DFT (r2SCAN) gives MgCd4S3Te2 (space group R3m, #160) (under uniaxial strain of +3% in the [0001] direction) a strain energy of 4.799 meV per atom and a σ_uniaxial (tensile > 0) of 1.901 GPa. DFT-PBEsol gives Ag12CuIn3 (space group P4/mmm, #123) (under uniaxial strain of +1.2% in the [110] direction) (remark: doubtful) a strain energy of 0.810 meV per atom. DFT (r2SCAN) gives rock-salt CaO (space group Fm-3m, #225) (under uniaxial strain of +2.4% in the [110] direction) a strain energy of 4.696 meV per atom and a σ_uniaxial (tensile > 0) of 4.503 GPa. SevenNet-l3i5+D3(BJ) (machine-learned potential) predicts that TiSn3S8 (space group P3m1, #156) (under uniaxial strain of -1% in the [1-100] direction) has a strain energy of 0.742 meV per atom and a σ_uniaxial (tensile > 0) of -1.099 GPa. DFT-PBEsol gives BaTi2O5 (space group C2/m, #12) ([100]–[010] shear strain: +1.12%) a strain energy of 0.415 meV per atom and a tangential stress of 0.948 GPa. N12 predicts that SnGe2C3Si2 (space group P1, #1) (-1.2% equibiaxial strain in (001)) has a strain energy of 3.425 meV per atom and an average in-plane stress (tensile positive) of -3.196 GPa. DFT (r2SCAN) gives VPd7 (space group I4/mmm, #139) (+3% equibiaxial strain in (110)) (remark: doubtful) a strain energy of 26.01 meV per atom. PET-OMAD-S (machine-learned potential) predicts that CuAl2-type Mo2B (under uniaxial strain of -0.5% in the [001] direction) has a strain energy of 0.258 meV per atom and a σ_uniaxial (tensile > 0) of -1.402 GPa. r2SCAN+rVV10 predicts that CuNCO (space group Cm, #8) (under uniaxial strain of +2.4% in the [010] direction) has a strain energy of 0.653 meV per atom and a σ_uniaxial (tensile > 0) of 0.657 GPa. DFT-PBEsol predicts that TiNb11 (space group Cmmm, #65) (under uniaxial strain of -3% in the [100] direction) (remark: doubtful: the k-mesh, or the interpolation on it, may be too coarse) has a strain energy of 2.738 meV per atom and a σ_uniaxial (tensile > 0) of -0.989 GPa. r2SCAN+D3(BJ) predicts that In2Ga4TeS3Se2 (space group Cm, #8) ([010]–[001] shear strain: +4.5%) has a strain energy of 1.648 meV per atom and a tangential stress of 0.469 GPa. MACE-MPA-0 (machine-learned potential) gives FeCu2 (space group P21/m) (+1.5% shear strain between [100] and [010]) (remark: not the ground state) a strain energy of 0.750 meV per atom and a tangential stress of 1.329 GPa. DFT-PBEsol predicts that CuAgCdGeSe2Te2 (space group P1, #1) (under uniaxial strain of +2% in the [010] direction) has a strain energy of 0.988 meV per atom and a σ_uniaxial (tensile > 0) of 0.634 GPa. GFN1-xTB (tight binding) gives SiN2 (space group Pa-3, #205) (under uniaxial strain of +2.4% in the [001] direction) a strain energy of 8.484 meV per atom and a σ_uniaxial (tensile > 0) of 14.26 GPa. AM05 predicts that W3Au (space group Pm-3n, #223) (under uniaxial strain of +0.8% in the [111] direction) has a strain energy of 0.338 meV per atom and a σ_uniaxial (tensile > 0) of 1.040 GPa. DFT-PBEsol predicts that V8Zn (space group I4/mmm) (-0.5% uniaxial strain along [100]) has a strain energy of -0.035 meV per atom and a σ_uniaxial (tensile > 0) of -0.103 GPa. DFT-PBEsol predicts that Cu4Ge2TeSSe4 (space group Cm, #8) (-3% equibiaxial strain in (010)) has a strain energy of 15.27 meV per atom and an average in-plane stress (tensile positive) of -3.680 GPa. MACE-MPA-0 (machine-learned potential) gives Sr2PtCoSi2 (space group P-4m2, #115) ((001) in-plane biaxial strain of +1.6%, no out-of-plane cell relaxation) (remark: doubtful: it relaxed to a cell whose proportions differ from the given one's by over 8%) a strain energy of 4.016 meV per atom and an average in-plane stress (tensile positive) of 1.635 GPa. PET-OMat-S (machine-learned potential) gives ordered AlAs0.75Sb0.25 (space group R3m, #160) (under uniaxial strain of -1% in the [0001] direction) a strain energy of 0.925 meV per atom and a σ_uniaxial (tensile > 0) of -1.169 GPa. CHGNet 0.3.0 (machine-learned potential) predicts that Sn6S5 (space group C2/m, #12) (uniaxial [001] strain of +1.6%, laterally clamped) (remark: doubtful: it relaxed to a cell whose proportions differ from the given one's by over 8%) has a strain energy of 0.777 meV per atom and a σ_uniaxial (tensile > 0) of 0.511 GPa. hybrid DFT (HSE06) gives Hf2Ge (space group I4/mcm, #140) (under uniaxial strain of -3% in the [110] direction) a strain energy of 11.41 meV per atom and a σ_uniaxial (tensile > 0) of -6.408 GPa. MACE-MPA-0 (machine-learned potential) gives Zr2WRu3Si3 (space group Amm2, #38) (+3% equibiaxial strain in (001)) a strain energy of 21.63 meV per atom and an average in-plane stress (tensile positive) of 7.062 GPa. CHGNet 0.3.0 (machine-learned potential) predicts that scheelite-type ZrSiO4 (-0.75% equibiaxial strain in (110)) has a strain energy of 1.386 meV per atom and an average in-plane stress (tensile positive) of -2.927 GPa. MACE-MPA-0 (machine-learned potential) predicts that Ru3CoAl4 (space group I4/mmm, #139) (+1% equibiaxial strain in (110)) has a strain energy of 3.151 meV per atom and an average in-plane stress (tensile positive) of 3.809 GPa.